compound  space group  system  method  remark  result
monoclinic Cl$_2$P$_2$Ti$_2$Zn  Cm  -  DFT (r2SCAN)  -  near-Fermi-level density of states (DOS, window half-width ≈ 0.2 eV) 0.549 states/eV per atom
MoReS$_3$Se  -  nanosheet, uniaxial strain of +1.5% parallel to the shortest primitive vector  DFT (PBEsol)  -  near-Fermi-level density of states (DOS, window half-width ≈ 0.2 eV) 0.520 states/eV per atom; energy relative to the unstrained structure 2.035 meV per atom; σ$_{2D}$ (uniaxial, tensile positive) 1.455 N/m
B8 AlP  -  (0001) in-plane biaxial strain of +1%, no out-of-plane cell relaxation  DFT (r2SCAN)  -  near-Fermi-level density of states (DOS, window half-width ≈ 0.2 eV) 0.110 states/eV per atom; energy relative to the unstrained structure 2.691 meV per atom; mean in-plane normal stress in the tension-positive convention 2.594 GPa
trigonal intermetallic MnFeNi  P3m1  -2.25% axial strain along [0001] at fixed cross-section  optB88-vdW  -  near-Fermi-level density of states (DOS, window half-width ≈ 0.2 eV) 1.328 states/eV per atom; average band velocity magnitude at E$_F$ 2.734 10⁵ m/s; energy relative to the unstrained structure 8.482 meV per atom; uniaxial stress σ (positive in tension) -11.76 GPa
Ag5AsBr2  R-3m  -  DFT (PBE)  -  near-Fermi-level density of states (DOS, window half-width ≈ 0.2 eV) 0.179 states/eV per atom
monoclinic platinum palladium nickel silicide PtPd$_2$NiSi$_4$  Pm  (001) in-plane biaxial strain of +3%, no out-of-plane cell relaxation  DFT (PBEsol)  -  near-Fermi-level density of states (DOS, window half-width ≈ 0.2 eV) 0.270 states/eV per atom; mean in-plane normal stress in the tension-positive convention 10.32 GPa
Hf2Ti2CN3  Pmm2  +1.8% shear strain between [010] and [001]  DFT (PBE)  -  near-Fermi-level density of states (DOS, window half-width ≈ 0.2 eV) 0.369 states/eV per atom; energy relative to the unstrained structure 1.583 meV per atom; shearing stress 2.607 GPa
rhombohedral intermetallic PdIn  R$\bar{3}$m  -  DFT (PBE)  -  near-Fermi-level density of states (DOS, window half-width ≈ 0.2 eV) 0.439 states/eV per atom; average band velocity magnitude at E$_F$ 7.862 10⁵ m/s
alpha-Ti  -  -  DFT (PBEsol)  -  near-Fermi-level density of states (DOS, window half-width ≈ 0.2 eV) 1.101 states/eV per atom; average band velocity magnitude at E$_F$ 2.701 10⁵ m/s
orthorhombic hafnium niobium titanium carbide Hf$_2$NbTi$_2$C$_5$  Imm2  +1% (001) biaxial strain  DFT (PBEsol)  -  near-Fermi-level density of states (DOS, window half-width ≈ 0.2 eV) 0.225 states/eV per atom; energy relative to the unstrained structure 4.020 meV per atom; mean in-plane normal stress in the tension-positive convention 5.807 GPa
tetragonal S$_6$TeW  P4/mmm  -  DFT (PBE)  -  near-Fermi-level density of states (DOS, window half-width ≈ 0.2 eV) 0.711 states/eV per atom
cubic yttrium hydride YH$_2$  Fm$\bar{3}$m  constrained to the LaH$_2$ lattice  DFT (r2SCAN)  -  near-Fermi-level density of states (DOS, window half-width ≈ 0.2 eV) 0.267 states/eV per atom; average band velocity magnitude at E$_F$ 5.902 10⁵ m/s
rhombohedral C$_2$NbSi  R3m  -  DFT (PBEsol)  -  near-Fermi-level density of states (DOS, window half-width ≈ 0.2 eV) 0.459 states/eV per atom; average band velocity magnitude at E$_F$ 3.417 10⁵ m/s; Drude ħω_p (rms average over x, y and z) 3.823 eV; bare in-plane plasma frequency ω$_p$,ab 3.817 eV; Drude plasma energy ħω_p along the c axis 3.834 eV; directionally averaged resistivity–mean free path product 13.87 10⁻¹⁶ Ω m²
Mg2ScPO2  I4/mmm  at 8 GPa  DFT (r2SCAN)  -  near-Fermi-level density of states (DOS, window half-width ≈ 0.2 eV) 0.014 states/eV per atom
orthorhombic intermetallic RuCuAl$_2$  Cmme  uniaxial strain ∥ [100]: +2.4%  DFT (PBEsol)  -  near-Fermi-level density of states (DOS, window half-width ≈ 0.2 eV) 0.515 states/eV per atom; energy relative to the unstrained structure 7.031 meV per atom; uniaxial stress σ (positive in tension) 6.790 GPa
LaNiSi  I41md  -  DFT (PBE)  -  near-Fermi-level density of states (DOS, window half-width ≈ 0.2 eV) 0.772 states/eV per atom
tetragonal Bi  P4/nmm  pressurized to 1.5 GPa  DFT (LDA)  doubtful  near-Fermi-level density of states (DOS, window half-width ≈ 0.2 eV) 0.534 states/eV per atom; average band velocity magnitude at E$_F$ 14.18 10⁵ m/s
cubic intermetallic AgAu$_2$Sn  F$\bar{4}$3m  constrained to the AgPd$_2$Sn lattice  DFT (PBE)  -  near-Fermi-level density of states (DOS, window half-width ≈ 0.2 eV) 0.244 states/eV per atom; average band velocity magnitude at E$_F$ 10.08 10⁵ m/s
tetragonal ordered In$_{0.5}$Ga$_{0.5}$S  P4/mmm  -  DFT (LDA)  -  near-Fermi-level density of states (DOS, window half-width ≈ 0.2 eV) 0.352 states/eV per atom; isotropic shear modulus μ (Hill approximation) 28.63 GPa; polycrystalline Young's modulus (Hill) 76.38 GPa; c$_{11}$ 114.0 GPa; c$_{12}$ 68.09 GPa; c$_{13}$ 48.32 GPa
tetragonal Al$_2$BiSb  P4mm  -  r2SCAN+D3(BJ)  -  near-Fermi-level density of states (DOS, window half-width ≈ 0.2 eV) 0.135 states/eV per atom
cubic BaNbO$_3$  -  -2% (001) biaxial strain  AM05  -  near-Fermi-level density of states (DOS, window half-width ≈ 0.2 eV) 0.233 states/eV per atom
tetragonal strontium zirconium niobium oxide Sr$_2$ZrNbO$_6$  P4/mmm  pressurized to 1.5 GPa  DFT (r2SCAN)  -  near-Fermi-level density of states (DOS, window half-width ≈ 0.2 eV) 0.216 states/eV per atom
ZrTa2C3  P-3m1  -  r2SCAN+SOC  -  near-Fermi-level density of states (DOS, window half-width ≈ 0.2 eV) 0.274 states/eV per atom
InGe  I-4m2  -  DFT (PBE)  -  near-Fermi-level density of states (DOS, window half-width ≈ 0.2 eV) 0.492 states/eV per atom; average band velocity magnitude at E$_F$ 10.29 10⁵ m/s